•N≡Ga3 center near the interface of Al2O3 on GaN(0001), 1.1 Å into the GaN from interface 2, the N face, (000-1), of GaN against Al2O3, total charge 0, reaction: N-H + H′2 → N-H′ + HH′
functional: RPBE
remark: one path at one site in one model; not checked against measurements
EIS − [E(neutral passivated site) + E(H2, gas)]: 1.89 eV
ΔETS relative to a lone neutral passivated DB and H2 gas: 3.57 eV
final-state energy relative to the isolated neutral passivated site and gas-phase H2: 1.88 eV

twofold-coordinated N with a dangling bond (bonded to two Si) near the Si2N2O/Si(001) interface, 4.6 Å into the amorphous Si2N2O from interface 1, total charge 0, reaction: N-H + H′2 → N-H′ + HH′
functional: HSE06
remark: one path at one site in one model; not checked against measurements
EIS − [E(neutral passivated site) + E(H2, gas)]: 0.57 eV
ΔETS relative to a lone neutral passivated DB and H2 gas: 2.26 eV
final-state energy relative to the isolated neutral passivated site and gas-phase H2: 0.57 eV